Calculated properties

hybrid DFT (HSE06) gives the (100) surface of V2AgO6 (space group P-1) (6.9 Å film) (remark: doubtful) an electron affinity (EA) of 6.20 eV. DFT (PBEsol) predicts that CsRbPb2Bi2 (space group Imm2) has a softest optical mode frequency at q = 0 (negative if unstable) of 30.74 cm⁻¹.